First-principles data

amorphous 5:1:3 indium-gallium-zinc oxide, H atom (of a hydroxyl; nearest O at 0.978 and 2.00 Å; its O has In at 2.18 Å (which has 6 O), Zn at 2.20 Å (6 O), In at 2.25 Å (6 O)) at interstitial H (charge +1; as a hydroxyl; nearest metals In at 2.6 Å, Zn at 2.6 Å, In at 2.6 Å, In at 2.6 Å and In at 2.7 Å)
functional: LAK on r2SCAN geometries
remark: such values missed their lab check, which had only other elements; a learned potential made the glass
²H NMR quadrupolar coupling parameter C_Q: 0.252 MHz
EFG tensor asymmetry: 0.05

TS3 of the aqueous Si(NH<sub>2</sub>)<sub>2</sub>(OH)-N(SiH<sub>3</sub>)<sub>2</sub> + H<sub>3</sub>PO<sub>4</sub> reaction (Si–N cleavage, cluster model of SiN_x), 3 further explicit waters, etchant at 1 mol/L, associative path; at this point: Si-N breaks
functional: B3LYP-D4/C-PCM
Si–N_LG distance (LG: leaving group): 2.485 Å
imaginary frequency (absolute value): 131 cm-1

amorphous SiO<sub>2</sub> slab bearing 4.1 OH per square nanometer of surface, band of the scissor of CH2 bonded to C and N (mixed with the antisymmetric deformation of CH3 bonded to C; the lower in wavenumber of 2 such; one mode per cell) at the reacting site before the step O-H* + O-Hf(NEtMe)3* → (O)2Hf(NEtMe)2* + HNEtMe (earlier: Hf(NEtMe)4 binds at O-H and loses NEtMe as HNEtMe), cell area 1.5 nm²
functional: PBEsol
remark: such values missed their lab check in r2SCAN+rVV10; one small patch, and a learned potential made the glass
ν̃_harm: 1392 cm-1

silicon (Si), molybdenum at an interstitial site (Mo<sub>i</sub>), spin magnetic moments of 1 and 0 μB in charge states +1 and 0, respectively
functional: HSE06
remark: such barriers missed their lab check, and real ones can be far lower
Marcus activation energy for hole capture by the defect in charge state 0: 0.14 eV

amorphous 1:3:6 indium-gallium-zinc oxide, H atom (neighbours Zn at 1.79 Å (which has 3 O), In at 1.92 Å (4 O); nearest O at 2.84 and 2.86 Å) at an O vacancy holding one H (charge +1; as H on metal; the missing O was bonded to 1 In and 2 Zn; nearest metals Zn at 1.9 Å, In at 2.1 Å, Zn at 2.4 Å, Zn at 3.0 Å and Zn at 3.0 Å)
functional: r²SCAN
remark: such values missed their lab check, which had only other elements; a learned potential made the glass
²H NMR quadrupolar coupling parameter C_Q: 0.034 MHz
EFG tensor asymmetry: 0.75

zinc-blende aluminum phosphide in F-43m
functional: HSE06
direction-independent on-site spring constant k of aluminum: 11.4 eV/Å²

Si-H bond cleavage in SiH(SiH<sub>3</sub>)<sub>2</sub>-H (Si cluster model) by aqueous HF, 3 added explicit waters, c(etchant) = 1 mol/L, along the associative path
functional: r2SCAN-D4/SMD//B3LYP-D4
remark: this method missed its lab check; in ωB97M-V/SMD it lies below a neighboring minimum, so is no barrier from that side
Gibbs free energy of TS2 (Si–H bond cleavage with H transfer) relative to the separated reactants at 25 °C: 70.7 kJ/mol

regular Si–Si linkage near the (001) Si/SiO<sub>2</sub> interface (model #2), 1.9 Å into the Si from interface 1, at a site bonded to 2 O + 2 Si, Fermi level at the VBM of Si
functional: HISS
remark: one site in one model; not checked against measurements
formation energy of the +2 charge state from the as-built neutral site: 1.42 eV
formation energy of the +1 charge state from the as-built neutral site: 1.33 eV
formation energy of the 0 charge state from the as-built neutral site: 0.00 eV

InGaZnO<sub>4</sub> quenched into the amorphous state at 270 K ps⁻¹, O atom (bonded to 1 In, 2 Ga and 1 Zn; to 1 In and 2 Ga without the defect; 2.51 Å from the defect) at interstitial H (charge -1; as H on metal; nearest metals Ga at 1.6 Å, Ga at 2.2 Å, In at 2.2 Å, Ga at 2.8 Å and Zn at 3.0 Å)
functional: r²SCAN
remark: such values missed their lab check; a learned potential made the glass; usually not the lowest form at this charge
oxygen-17 quadrupolar coupling C_Q: -2.36 MHz
EFG tensor asymmetry: 0.48

YCo<sub>2</sub>B<sub>2</sub> (yttrium cobalt boride) in I4/mmm
functional: RPBE + Boltzmann transport
remark: the same calculation in r2SCAN missed its lab check
phonon-limited electrical resistivity along a at 373 K: 20.8 micro-ohm cm
ρ<sub>ph</sub> along the c axis at 373 K: 13.0 micro-ohm cm
ρ<sub>ph</sub>,avg at 373 K (average over directions): 17.3 micro-ohm cm

(112) slab of tetragonal WSi<sub>2</sub> with one Mo atom substituted at the W site 5.1 Å below its Si-terminated surface
functional: RPBE on rescaled rev-vdW-DF2 geometries
remark: the same calculation in rev-vdW-DF2 missed its lab check on pure metals
ΔE<sub>sub</sub> (Mo from Mo(s), W to W(s)): -0.48 eV

gas-phase reaction MoCl5 + SiF(OSiH3)3 → MoCl4F + SiCl(OSiH3)3, second reactant: a molecular model of a fluoride; surface modeled: silica
functional: r2SCAN-D4//ωB97X-D3(BJ)
remark: not checked against measurements
enthalpy barrier at 298 K with respect to the free reactants on the doublet potential energy surface: 76.4 kJ/mol

β-Si<sub>3</sub>N<sub>4</sub>(0001) terminated with 6.0 NH<sub>2</sub>/nm² and 6.0 NH/nm², etch step (*N)SiF3 + H2O(g) → *NH + SiF3(OH)(g) (H2O breaking the last Si-N back bond; once the site has reacted with 2 HF; the site also has a dative bond), 1.50 nm² surface cell
functional: transition-state theory on RPBE//r2SCAN+rVV10
remark: r2SCAN+rVV10 missed its lab check on barriers; the reference surface relaxed to a lower form
log10 of the reaction rate per free site (s⁻¹) from the gas at 1 Torr and 25 °C: -15.9
log10 of the reaction rate per free site (s⁻¹) from the gas at 1 Torr and 250 °C: -8.5
log10 of the reaction rate per free site (s⁻¹) from the gas at 1 Torr and 600 °C: -4.5

aqueous cleavage of the Si-Si bond of SiH2(OH)-SiH2PH2 (a cluster model of phosphorus-doped silicon) by F⁻, 3 added explicit waters, c(etchant) = 1 mol/L, along the associative path
functional: ωB97M-V/C-PCM//B3LYP-D4
remark: this method missed its lab check; the change with temperature is unreliable
log10(k<sub>Eyring</sub>/s⁻¹) per bond at 80 °C with 1 mol/L etchant: 4.6

clean Cu(111), I atom (in ISi; bonded to Si) of reacted SiI4 (split into ISi (on Cu) and 3 × I (on Cu)), 1.14 nm⁻² coverage
functional: PBEsol ΔSCF on r2SCAN+rVV10 geometries
remark: not checked against measurements; other products may be lower; a charge-transfer final state, so the main line may lie higher
I 3d5/2 binding energy shift relative to I bonded to Si in gas-phase SiI<sub>4</sub> (work function of the adsorbate-free surface added): -1.98 eV

the aqueous cleavage of the Si-N bond of Si(OH)3-N(SiH3)2 (a cluster model of silicon nitride) by water (helped by NH4⁺), 3 further explicit waters, etchant at 1 mol/L, associative path
functional: r2SCAN-D4/SMD//B3LYP-D4
remark: this method missed its lab check; in ωB97M-V/SMD it lies below a neighboring minimum, so is no barrier from that side
free energy of the second transition state (Si–N bond breaking and 2 hydrogen transfers) with respect to the isolated reactants at 25 °C: 73.0 kJ/mol

bare W(110), tetrakis(dimethylamido)hafnium adsorbed on a full inhibitor layer of 1,2-ethanedithiol (bound by ethanedithiol → C2H4* + 2 S* + H2; 2.0 per nm²), less one molecule per cell,, 1.48 nm² cell
functional: transition-state theory on optB88-vdW//r2SCAN+rVV10
remark: not checked against measurements; with estimated vibrations
Arrhenius parameter E<sub>a</sub> of molecular desorption at 250 °C: 1.52 eV
base-10 logarithm of the rate constant for desorption of the intact molecule in s⁻¹ at 150 °C: 5.5
base-10 logarithm of the rate constant for desorption of the intact molecule in s⁻¹ at 250 °C: 9.0
base-10 logarithm of the rate constant for desorption of the intact molecule in s⁻¹ at 350 °C: 11.3

beta-MgPd3 in Pm-3m, averaged over orientations, single crystal with fully diffuse surfaces
functional: RPBE + a Boltzmann size-effect model
remark: not checked against measurements; its bulk resistivity comes from a calculation that missed its lab check
resistivity of a 5 nm wide square wire at 295 K: 29.1 micro-ohm cm
resistivity of a 10 nm wide square wire at 295 K: 19.6 micro-ohm cm
resistivity of a 20 nm wide square wire at 295 K: 14.5 micro-ohm cm
resistivity of a 50 nm wide square wire at 295 K: 11.3 micro-ohm cm

hydroxylated MgO(111), with 13.1 bridging OH per nm², band of the symmetric Hf-Cl stretch of Cl bonded to Hf (mixed with the motion of the slab's own bonds; one mode per cell) at the reacting site after the step O-H* + HfCl4 → O-HfCl3* + HCl, cell area 0.9 nm²
functional: rev-vdW-DF2
remark: such values missed their lab check in r2SCAN+rVV10; the product may have lower forms; less sure, as it couples to atoms that were held
ν̃_harm: 311 cm-1

a 3-atom Mo cluster on bare C54-TiSi2(001), lowest form found, unreacted with the surface
functional: r2SCAN+rVV10
remark: this method missed its lab check; rests on an intact structure that is metastable against reacting with the surface; the thin slab distorts; the surface is metastable, as it has a lower form
cluster binding energy per atom vs. separated adatoms on the surface (positive = bound): 0.55 eV
E_(N−1) + E<sub>1</sub> − E<sub>N</sub> (adsorbed clusters and isolated adatom): 0.87 eV
E<sub>form</sub> per atom (vs. bulk metal): 1.57 eV
binding energy per atom relative to free atoms (positive = bound): 4.42 eV

wurtzite GaN in P63mc, P on Ga's site, in its lowest form at each charge
functional: DD-r2SCAN
remark: not checked against measurements
V<sub>rel</sub> (q = +2, E<sub>F</sub> = VBM): -5.1 Å³
defect relaxation volume in charge state +2 at E<sub>F</sub> = E<sub>CBM</sub>: 6.9 Å³
strain derivative of the defect formation energy, dE_f/dε, for biaxial tension in the (001) plane, q = +2, E<sub>F</sub> at the VBM: 45 meV/%
dE^f/dε under [100] uniaxial tension, charge state +2, E<sub>F</sub> = E<sub>V</sub>: 15 meV/%

isolated slab with 6 metal-atom layers built from bulk ferroelectric Pca21 HfO<sub>2</sub> in the (001) orientation, polar axis c, 1×2 cell, with 2 × (OH⁻ added on the positive face and H⁺ added on the negative face), doped with 1 Nb for Hf and 1 N for O per 52 Å² cell, dopants in the outermost cation layer at the polarization's positive face
functional: r2SCAN+rVV10
remark: not checked against measurements; includes a lasting rearrangement of the host; sensitive to the arrangement of H; the k-mesh can miss a band edge
ionization energy at the positive polar face: 6.41 eV
ionization energy of the negative polar surface: 5.90 eV
electron affinity (positive polarization face): 2.69 eV
electron affinity χ of the negatively poled surface: 2.17 eV
theoretical energy gap (counting any surface states): 3.72 eV

surface reaction SiHI<sub>2</sub>_ads → SiI<sub>2</sub>_ads + H_ads on NiSi(111), Ni/Si termination
functional: harmonic transition-state theory on optB88-vdW//rev-vdW-DF2
remark: the same calculation in rev-vdW-DF2 missed its lab check on barriers; the surface itself rearranges; a bond is so stretched that an adsorbate may be little more than its pieces; no saddle, as the path falls straight to the products
log10 k<sub>b</sub> (s⁻¹ per site, unit coverages) at 300 °C: 4.7

reaction Ru(hfac)2(CO)2* + H* → Ru(hfac)(CO)2* + Hhfac* on Ru(0001), Hhfac: hexafluoroacetylacetone (enol), hfac: hexafluoroacetylacetonate
functional: harmonic transition-state theory on rev-vdW-DF2
remark: this method missed its lab check on barriers; only an estimate, as no saddle converged
common logarithm of the rate constant of the forward reaction in s⁻¹ per site, at 200 °C and unit coverages: -3.5
common logarithm of the rate constant of the forward reaction in s⁻¹ per site, at 300 °C and unit coverages: -0.1
common logarithm of the rate constant of the forward reaction in s⁻¹ per site, at 400 °C and unit coverages: 2.3
log10 k<sub>b</sub> (s⁻¹ per site, unit coverages) at 300 °C: -10.9